Simulation summary

optB88-vdW gives HgZn4SeS3Te (Pm) (remark: doubtful: it includes the strain energy of another functional's geometry) an alloy formation enthalpy from the R3m parent compounds HgZn4Se4Te and HgZn4S4Te of 6.492 meV/atom. PBE0 gives HgZn4Se3STe (Pm) (remark: doubtful: it includes the strain energy of another functional's geometry) an alloy formation enthalpy from the R3m parent compounds HgZn4Se4Te and HgZn4S4Te of 5.820 meV/atom.